{"compound": "the product complex of the gas-phase ligand exchange InH2Cl + AlH3 → InH3 + AlH2Cl", "system": "singlet", "method": "ωB97X-D3(BJ)", "H-Al Mayer bond order (additional bond between the two reactants)": 0.57, "total Hirshfeld charge on the first reactant's atoms [e]": 0.01}
{"compound": "product complex for the gas-phase ligand-exchange reaction WH₃Br₂ + AlH₃ → WH₄Br + AlH₂Br", "system": "in the doublet electronic state", "method": "ωB97X-D3(BJ)", "H-Al Mayer bond order (additional bond between the two reactants)": 0.40, "total Hirshfeld charge on the first reactant's atoms [e]": -0.14, "net spin population on the first reactant's atoms": 0.96}